When TiN (titanium mononitride) is calculated with MS2, the single-crystal elastic constant C44 is 169.2 GPa, the Voigt-Reuss-Hill Poisson ratio ν_VRH is 0.229, the longitudinal wave velocity of the polycrystalline aggregate is 10.35 km s⁻¹, the isotropic aggregate VS is 6.133 km s⁻¹ and the θD from elastic constants is 955.3 K. In the lab, TiN (Fm-3m) shows a C44 of 163 GPa (cubic), a Poisson's ratio of 0.25, a longitudinal speed of sound of 9.4 km/s (Brillouin scattering), a transverse speed of sound of 5.72 km/s (Brillouin scattering) and a Debye temperature of 650 K.
When ordered BiTe0.5Se0.5 (P3m1, trigonal) is calculated with PET-OMat-S+D3(BJ) (machine-learned potential), the single-crystal elastic constant C44 is 28.16 GPa.
When In6AlP3Sb4 (R3m) is calculated with PBEsol (remark: doubtful), the single-crystal elastic constant C44 is 21.08 GPa, the Voigt-Reuss-Hill Poisson ratio ν_VRH is 0.320, the Vickers hardness HV from an empirical formula is 3.190 GPa, the longitudinal wave velocity of the polycrystalline aggregate is 3.931 km s⁻¹, the isotropic aggregate VS is 2.022 km s⁻¹ and the θD from elastic constants is 217.6 K.
We ran r²SCAN on Ni3Sb (Pm-3m, cubic) and found that its single-crystal elastic constant C44 is 72.33 GPa, its Voigt-Reuss-Hill Poisson ratio ν_VRH is 0.341, its longitudinal wave velocity of the polycrystalline aggregate is 5.298 km s⁻¹, its isotropic aggregate VS is 2.603 km s⁻¹ and its θD from elastic constants is 374.1 K.